{"formula": "amorphous HfO2 on monolayer WS2", "case": "W atom (bonded to 5 S at 2.37 to 2.41 Å; 2.4 Å from the defect's centre; 3.0 Å into the monolayer WS2 from the other interface) at an S vacancy (charge -1; spin moment 1 μB; 1.5 Å into the monolayer WS2 from the interface) in a stack", "xc": "PBEsol ΔSCF on HSE06+D3(BJ) geometries", "remark": "atoms' shifts narrowly missed their lab check; one small model of the interface; the mean of any spin-split line", "XPS binding-energy shift of W 4f from the same atom's defect-free value [eV]": -0.80}
{"formula": "o-phase Hf0.5Zr0.5O2 with W(001) top and bottom electrodes", "case": "W atom (bonded to 1 H at 1.85 Å and 10 W at 2.70 to 3.24 Å; bonded to the added H; 3.1 Å into the electrode from the electrode's outer plane that the polarization points towards) at interstitial H (3.0 Å into the electrode from the electrode's outer plane that the polarization points towards) in a stack", "xc": "LAK ΔSCF on r2SCAN geometries", "remark": "atoms' shifts narrowly missed their lab check; one small model of the interface", "XPS binding-energy shift of W 4f from the same atom's defect-free value [eV]": 0.09}